Calculated properties

Compound & Symmetry & Case & Theory & Result \\
\hline
CaZn2Sn2 & P4/nmm, tetragonal & neutral Zn vacancy (V(Zn)) (5-fold site), 30-atom supercell, elemental reference states & PET-OMAD-S (machine-learned potential) & defect formation energy -0.04 eV \\
CsYHgSe3 & Cmcm, orthorhombic & (110) surface plane, 4.1 Å thick film & r2SCAN & electron affinity 2.83 eV \\